Crystal & Space group & Method & Remark & Result \\
\hline
Na₄GaICl₄ & C2/m & PET-MAD-S 1.6 (machine-learned potential) & - & modulus of rigidity (Hill average) 12.36 GPa; VRH-averaged elastic modulus E 31.23 GPa; maximum zone-centre phonon frequency ω_max of the modelled cell 192.8 cm-1; mixing energy relative to Na₄GaI₅ and Na₄GaCl₅ in the C2/m structure 24.83 meV/atom; Poisson's ratio from the Hill-averaged bulk and shear moduli 0.264; v_L (polycrystal) 3.704 km s⁻¹ \\
Mg₂CdZnS₄ & I4̄2m & r2SCAN & without LO-TO splitting & ω_max(Γ) 348 cm-1 \\